Compound & Space group & System & Theory & Remark & Result & lab value \\
\hline
BaIr$_{2}$Sn$_{2}$ & Cmme & point defect Ga$_{\mathrm{Sn}}$ (4-fold site), 1 of 12 replaced & DFT (PBEsol) & - & N(E) within ~0.4 eV of E$_{F}$ 0.566 states/eV per atom & - \\
Ti4AuGaC2 & P-6m2 & - & DFT (PBEsol) & doubtful: the average over energy may be far from the value at the Fermi level itself, and can even change the other way & N(E) within ~0.4 eV of E$_{F}$ 0.570 states/eV per atom & - \\
Ca$_{2}$IrCuN & P4/mmm & point defect B$_{\mathrm{i}}^{×}$, 30 atoms/cell & r2SCAN+SOC & - & N(E) within ~0.4 eV of E$_{F}$ 0.316 states/eV per atom & - \\
NiTa$_{2}$S$_{6}$ & - & point defect v$_{\mathrm{Ta}}^{×}$ in a sheet, 27 atoms/cell & DFT (LDA) & - & N(E) within ~0.4 eV of E$_{F}$ 0.203 states/eV per atom & - \\
Y5Ge3O & P63/mcm & Cl substituting for O, 1 in 4 & DFT (PBEsol) & - & N(E) within ~0.4 eV of E$_{F}$ 0.480 states/eV per atom & - \\
Ag13In3 & Amm2 & Hg substituting for In (next to 11 Ag and 1 In), 1 in 6 & r2SCAN-L & doubtful & N(E) within ~0.4 eV of E$_{F}$ 0.261 states/eV per atom & - \\
Ta$_{7}$Ir$_{6}$ & R$\bar{3}$m & - & DFT (r2SCAN) & - & N(E) within ~0.4 eV of E$_{F}$ 0.781 states/eV per atom & - \\
Ti$_{3}$Co$_{2}$Pd$_{2}$As$_{4}$ & Pm & point defect Ir$_{\mathrm{Pd}}$ (10-fold site), 1 of 6 replaced & DFT (PBEsol) & - & N(E) within ~0.4 eV of E$_{F}$ 0.688 states/eV per atom & - \\
Ba$_{2}$MgCu$_{3}$As$_{4}$ & P$\bar{4}$m2 & point defect C$_{\mathrm{i}}^{×}$, 30 atoms/cell & DFT (PBEsol) & - & N(E) within ~0.4 eV of E$_{F}$ 0.295 states/eV per atom & - \\
Ni7Ag2 & P-31m & - & DFT (PBEsol) & - & N(E) within ~0.4 eV of E$_{F}$ 1.444 states/eV per atom; spin polarization near E$_{F}$ -62.97 %; largest atomic spin magnetic moment 0.633 μ_B & - \\
D03 Fe3Ga & Fm-3m & - & DFT (r2SCAN) & - & N(E) within ~0.4 eV of E$_{F}$ 0.746 states/eV per atom; spin polarization near E$_{F}$ -55.83 %; largest atomic spin magnetic moment 2.719 μ_B & ordered moment = 1.5 μB (for Fe, 298 K, site A) \\
Sc$_{2}$RuAgC & P4/mmm & - & hybrid DFT (HSE06) & - & N(E) within ~0.4 eV of E$_{F}$ 0.437 states/eV per atom & - \\
MoCoP & Pnma & point defect v$_{\mathrm{P}}^{×}$, 24 atoms/cell & DFT (r2SCAN) & - & N(E) within ~0.4 eV of E$_{F}$ 0.655 states/eV per atom & - \\
Ca$_{2}$GaAl$_{2}$ & C2/m & - & AM05 & - & N(E) within ~0.4 eV of E$_{F}$ 0.473 states/eV per atom & - \\
HfZrC & P3m1 & - & mBEEF & - & N(E) within ~0.4 eV of E$_{F}$ 0.718 states/eV per atom & - \\
Sr$_{2}$Pt$_{3}$AuSi$_{4}$ & P$\bar{4}$m2 & point defect v$_{\mathrm{Au}}^{×}$, 40 atoms/cell & r2SCAN+SOC & - & N(E) within ~0.4 eV of E$_{F}$ 0.417 states/eV per atom & - \\